DFT results

formula & space group & functional & shortest Ga–neighbor distance in the first coordination shell [Å] & longest Ga bond length in the first coordination shell [Å] \\
\hline
ordered In0.5Ga0.5As0.25Sb0.25P0.5 & Pm & DFT-HSE06 & 2.354 & 2.603 \\